crystal	space group	functional	remark	result
SrHfGeO5	C2/c	HSE06 hybrid DFT	-	computed bandgap 5.47 eV
cubic BiTlLi2	Fm-3m, No. 225	HSE06 hybrid DFT	without spin-orbit coupling	computed bandgap 0.00 eV
hexagonal Al3RuZr2 (10-10)	P63/mmc, No. 194	r2SCAN meta-GGA	-	vacuum work function 3.69 eV
tetragonal Al4MgSc5	P4/mmm, No. 123	r2SCAN meta-GGA	-	D_calc 2.98 g/cm^3; ΔE vs. competing phases 20 meV atom⁻¹; atomisation energy per atom 4.01 eV per atom; D(EF) 0.48 per eV per atom
YRu2O6	P-31m	r2SCAN meta-GGA	-	formation energy per atom -1.89 eV per atom
LuAG (lutetium aluminum garnet)	-	r2SCAN meta-GGA	-	formation energy per atom -3.56 eV per atom
spinel zinc thioaluminate (310)	-	r2SCAN meta-GGA	-	γ_surf 0.71 J/m²
cubic Os4LaSb12 (310)	Im-3, No. 204	r²SCAN+rVV10	-	γ_surf 1.32 J/m²
triclinic Sb8Te3S9 (001)	P-1, No. 2	r²SCAN+rVV10	-	CBM depth below vacuum (semi-local functional) 4.06 eV; ionization potential (semilocal DFT) 5.10 eV
hexagonal Ga3Pt9B4 (11-21)	P-62c, No. 190	r2SCAN meta-GGA	-	γ_surf 1.55 J/m²
monoclinic Zn16Mg7PbS24 (10-1)	Pm, No. 6	r2SCAN meta-GGA	-	γ_surf 0.46 J/m²
LaMnSb3	Pbcm	r²SCAN+rVV10	-	atomic volume 26.0 Å³/atom